Crystal & Space group & Theory & Electronic density of states near the Fermi level (within about 0.2 eV) [states/eV per atom] & Hill-averaged shear modulus G_H [GPa] & Young's modulus (Voigt–Reuss–Hill average) [GPa] & C11 [GPa] & C12 [GPa] & C13 [GPa] \\
\hline
Sr2WO4 & I4/mmm, #139 & PBEsol & 0.333 & 71.59 & 186.4 & 347.4 & 66.70 & 86.84 \\